{"formula": "TiCo4Al3", "sg": "I4/mmm, no. 139", "case": "at 9 GPa", "xc": "PBEsol+SOC", "density of states N(E) averaged over approximately E_F ± 0.2 eV [states/eV per atom]": 0.704, "largest atomic spin magnetic moment [Bohr magnetons]": 0.166, "maximum absolute m_orb over all atomic sites [Bohr magnetons]": 0.003}
{"formula": "skippenite (Bi2Se2Te)", "sg": "R-3m, no. 166", "case": "+3% biaxial strain in the (11-20) plane", "xc": "rev-vdW-DF2", "E(ε) − E(0) [meV/atom]": 10.06, "mean in-plane stress (negative in compression) [GPa]": 1.606}